NaInS2 in P-3m1 was studied in r2SCAN meta-GGA, where its ⟨ε∞⟩ equals 5.354, its static refractive index n(0) averaged over directions equals 2.314 and its birefringence n∥ − n⊥ relative to the optic axis equals -0.319.
Sc3Al3PNO6 in Cm was studied in GGA-PBEsol, where its ⟨ε∞⟩ equals 5.820 and its static refractive index n(0) averaged over directions equals 2.412.
monoclinic Au₂MgSiO₄ in C2/m was studied in r2SCAN meta-GGA (remark: doubtful), where its ⟨ε∞⟩ equals 7.801 and its static refractive index n(0) averaged over directions equals 2.793.
Within GGA-PBEsol, β-Y2Si2O7 in C2/m is found to have a ⟨ε∞⟩ of 3.284 and a static refractive index n(0) averaged over directions of 1.812. Experiment gives Y2Si2O7 (phase not stated) a refractive index of 1.738 (at 589 nm, middle principal value).
hexagonal KAlSi in P6̄m2 was studied in AK13 (remark: doubtful), where its ⟨ε∞⟩ equals 9.746 and its static refractive index n(0) averaged over directions equals 3.122.
cubic Li₈PoTe₃ in Pm3̄m was studied in r2SCAN meta-GGA, where its ⟨ε∞⟩ equals 4.728, its static refractive index n(0) averaged over directions equals 2.174 and its birefringence n∥ − n⊥ relative to the optic axis equals 0.000.
monoclinic Tl₂TeSeO₆F₂ in Pm was studied in GGA-PBEsol, where its ⟨ε∞⟩ equals 4.357 and its static refractive index n(0) averaged over directions equals 2.087.
KRb3Tl2I6 in C2 was studied in r2SCAN meta-GGA, where its ⟨ε∞⟩ equals 3.332 and its static refractive index n(0) averaged over directions equals 1.825.